| compound | symmetry | functional | permittivity at 633 nm (ε1) | permittivity at 633 nm (ε2) |
|---|---|---|---|---|
| intermetallic SmCdGa | P-62m | DFT-r2SCAN | 7.3 | 25 |